r2SCAN+rVV10 predicts that Ta4S9 (space group Pmma) has a ΔHf of -1.11 eV atom⁻¹.